Si5Ge3Sn2 (R3m) was studied in GFN1-xTB (tight binding) (remark: without LO-TO splitting), where its highest phonon wavenumber at q = 0 (without LO–TO splitting) equals 404 cm^-1.